Calculated properties

[r2SCAN+SOC] Mg₂Pd₈Zn (No. 65), In replacing Mg (In_Mg), substituted fraction x = 1/6: density of states within about 0.4 eV of the Fermi energy = 0.684 states/eV per atom
[DFT-LDA] Ti2VMo5 (I4/mmm), Ta substituting for V, 1 in 4: density of states within about 0.4 eV of the Fermi energy = 1.026 states/eV per atom
[SOGGA] Ca₂Cu₄Ga₃Si (No. 115), Au replacing Cu (Au_Cu) (site 1 of 3), doped with 25% gold (remark: doubtful): density of states within about 0.4 eV of the Fermi energy = 0.401 states/eV per atom
[r2SCAN meta-GGA] Pt₅Al₃ (No. 55), Ag replacing Pt (Ag_Pt) (next to 5 Al and 7 Pt), substituted fraction x = 1/20: density of states within about 0.4 eV of the Fermi energy = 0.292 states/eV per atom
[HISS+SOC] ZrSe (No. 194): density of states within about 0.4 eV of the Fermi energy = 0.262 states/eV per atom
[r2SCAN+SOC] Mo₃S₃I (No. 148), neutral interstitial S (Sᵢ), periodic cell with 28 atoms: density of states within about 0.4 eV of the Fermi energy = 0.456 states/eV per atom
[vdW-DF3-opt1] Hf₈C₄N (No. 166): density of states within about 0.4 eV of the Fermi energy = 0.362 states/eV per atom
[rMS-RPBEl] Sc₄AgAl₃ (No. 47), neutral Al antisite on the Sc site (Al_Sc) (next to 4 Ag and 4 Al), periodic cell with 32 atoms: density of states within about 0.4 eV of the Fermi energy = 0.615 states/eV per atom
[GGA-PBEsol] Y8CP3Se3 (R-3m), Zr substituting for Y (6-fold site), 1 in 16: density of states within about 0.4 eV of the Fermi energy = 0.489 states/eV per atom
[r2SCAN-L] ZrFeNiSi2 (I-4m2): density of states within about 0.4 eV of the Fermi energy = 0.608 states/eV per atom
[r2SCAN+SOC] alpha-Ta₂C, Ga replacing Ta (Ga_Ta), doped with 16.7% gallium: density of states within about 0.4 eV of the Fermi energy = 0.344 states/eV per atom
[GGA-PBEsol] SrCaRu₂Pb₄O₁₂ (No. 2): density of states within about 0.4 eV of the Fermi energy = 0.382 states/eV per atom, spin polarisation in the vicinity of the Fermi level = 10.60 %, largest on-site spin moment = 1.149 μ_B, SrRuPb₂O₆–CaRuPb₂O₆ mixing energy (P21/c endmembers as reference) = 6.607 meV per atom
[DFT-LDA] Sr₆Hg₄SnGe₃ (No. 5): density of states within about 0.4 eV of the Fermi energy = 0.581 states/eV per atom
[HSE12] Ta₆Mo₂W₃Co (No. 71): density of states within about 0.4 eV of the Fermi energy = 0.444 states/eV per atom, Ta₆Mo₅Co–Ta₆W₅Co mixing energy (Immm endmembers as reference) = 13.62 meV per atom
[HSE06 hybrid DFT] Mn₂FeB₂ (No. 127), S replacing B (S_B), doped with 25% sulfur: density of states within about 0.4 eV of the Fermi energy = 0.242 states/eV per atom, spin polarisation in the vicinity of the Fermi level = -19.99 %, M_tot per cell = 18.57 μ_B, largest on-site spin moment = 3.656 μ_B
[GGA-PBEsol] Pt₂Ag (No. 143): density of states within about 0.4 eV of the Fermi energy = 0.856 states/eV per atom
[HSE06 hybrid DFT] MnGaGe (No. 129), As replacing Ge (As_Ge), substituted fraction x = 1/8: density of states within about 0.4 eV of the Fermi energy = 0.282 states/eV per atom, spin polarisation in the vicinity of the Fermi level = -3.72 %, M_tot per cell = 31.07 μ_B, largest on-site spin moment = 4.074 μ_B
[optB88-vdW] LaPtSn (No. 157), In replacing Sn (In_Sn), substituted fraction x = 1/9: density of states within about 0.4 eV of the Fermi energy = 0.367 states/eV per atom
[DFT-LDA] LaGa₂Ge₂ (No. 164), neutral interstitial Ge (Geᵢ), periodic cell with 30 atoms: density of states within about 0.4 eV of the Fermi energy = 0.323 states/eV per atom
[HSE06+D3(BJ)] HfZrSeTe₃ (No. 1): density of states within about 0.4 eV of the Fermi energy = 0.114 states/eV per atom
[r2SCAN+rVV10] MgRuNiGa (No. 47): density of states within about 0.4 eV of the Fermi energy = 0.529 states/eV per atom
[GGA-PBEsol] Hf9In2Al (P4/mmm), neutral H interstitial, 24-atom cell: density of states within about 0.4 eV of the Fermi energy = 0.753 states/eV per atom
[GGA-PBEsol] Ta₃W₂Mo₃ (No. 166): density of states within about 0.4 eV of the Fermi energy = 0.542 states/eV per atom
[r2SCAN+D3(BJ)-ATM] Ir₂Pt₆GeSi₇ (No. 6), neutral Si vacancy defect (Vac_Si) (site 2 of 7), periodic cell with 32 atoms: density of states within about 0.4 eV of the Fermi energy = 0.233 states/eV per atom
[GGA-PBEsol] CsKMgPb (Pm): density of states within about 0.4 eV of the Fermi energy = 0.547 states/eV per atom
[HSE06 hybrid DFT] HfTi3C2 (P63/mmc), neutral Hf-on-Ti antisite (3-fold site), 48-atom cell: density of states within about 0.4 eV of the Fermi energy = 0.404 states/eV per atom
[r2SCAN+D3(BJ)+SOC] YSnSe₂O (No. 129), neutral Se antisite on the Sn site (Se_Sn), periodic cell with 30 atoms (remark: doubtful): density of states within about 0.4 eV of the Fermi energy = 0.176 states/eV per atom
[HSE06 hybrid DFT] Sc₄Cu₄Al₄InSn₃ (No. 71): density of states within about 0.4 eV of the Fermi energy = 0.294 states/eV per atom, ScCuAlSn–ScCuAlIn mixing energy (Pmmm endmembers as reference) = -7.128 meV per atom
[GGA-PBEsol] CuFe₂S₃ (No. 62), Cl replacing S (Cl_S) (next to 2 Cu and 2 Fe), substituted fraction x = 1/12 (remark: doubtful: the run may have ended in a false, metastable or unconverged electronic or spin state): density of states within about 0.4 eV of the Fermi energy = 0.630 states/eV per atom
[GGA-PBEsol] MnCo₅Ge₃ (No. 193) (remark: not the ground state): density of states within about 0.4 eV of the Fermi energy = 1.052 states/eV per atom, spin polarisation in the vicinity of the Fermi level = -15.88 %, largest on-site spin moment = 2.359 μ_B
[r2SCAN meta-GGA] Hf3VZn8 (Cm), Al substituting for Zn (site 2 of 4), 1 in 24: density of states within about 0.4 eV of the Fermi energy = 0.472 states/eV per atom, spin polarisation in the vicinity of the Fermi level = -7.54 %, M_tot per cell = 4.453 μ_B, largest on-site spin moment = 2.652 μ_B
[r2SCAN meta-GGA] In₂BiTe (No. 166), neutral In vacancy defect (Vac_In), periodic cell with 28 atoms (remark: doubtful): density of states within about 0.4 eV of the Fermi energy = 0.451 states/eV per atom